Calculated properties

compound	space group	method	calculated electronic band gap [eV]
MgPb5Se2Te4	P3m1	HSEsol	1.11
trigonal SrTaBiO6	P312	HSE06	3.10